Crystal  Symmetry  Method  net magnetic moment μ [Bohr magnetons per atom]
AgFe2I6Cl2  P-3, no. 147  r2SCAN+U+rVV10  0.82